Computed values

Compound, Space group, System, Theory, Remark, Surface energy σ [J/m2]
Zn₅O₂(PO₄)₂ (107) surface, I-42d, -, r²SCAN+rVV10, may be polar, 1.09
magnesium orthovanadate (131) surface, Cmce, -, r²SCAN+rVV10, -, 1.15
C₁₂As₄N₁₂BrF₃₁ (101) surface, P1, -, r²SCAN+rVV10, -, 0.12
Na₂YBiTe₄ (111) surface, P2/m, -, r²SCAN+rVV10, -, 0.41
LiHf₂N₃ (0001) surface, P-3m1, -, r2SCAN, may be polar, 2.08
Sc₂InGa₂ (301) surface, P4/mbm, -, r2SCAN, -, 1.25
wurtz-kesterite Li₂ZnSnS₄ (110) surface, -, -, r2SCAN, -, 0.38
Dy₃GaO₆ (110) surface, Cmc2₁, -, r2SCAN, -, 1.15
SrZn₁₂ (310) surface, Fm-3c, -, r2SCAN, -, 1.11
Ca₃C₃Se (20-21) surface, P-6m2, -, r2SCAN, may be polar, 0.86
Ru3B2, P63/mmc, (10-11) surface, r2SCAN, -, 2.85
silver metaborate (010) surface, Cc, -, r2SCAN, -, 0.59
NaSr₄GaAs₂Te₃ (102) surface, P2₁/c, -, r2SCAN, -, 0.36
Cs₈PdI₆ (112) surface, I4/mmm, -, r²SCAN+rVV10, -, 0.19
Mn₅Si (11-2) surface, C2/m, -, r2SCAN, -, 1.61
CuGa₂O₂(PO₄), C2, (201) face, r2SCAN, -, 0.73
Aurivillius-phase Bi₂W₂O₉ (310) surface, Pbcn, -, r2SCAN, -, 0.62
Zr2Co2Ga3Al7, Pma2, "(013) surface, no spin", r2SCAN, -, 1.55
NiCuBi₂ (11-22) surface, P-3m1, no spin, r2SCAN, -, 0.74
Sc4Ti3WN8, R-3m, (01-12) surface, r2SCAN, -, 1.42
zinc phosphorus triselenide (0001) surface, R-3, -, r2SCAN, -, 0.03
BaSr₃Ag₄ (20-1) surface, Pm, -, r2SCAN, -, 0.52
LaMoB₄ (211) surface, Pbam, -, r2SCAN, -, 2.19
iron monosilicide (111) surface, Pnma, -, r2SCAN, -, 1.89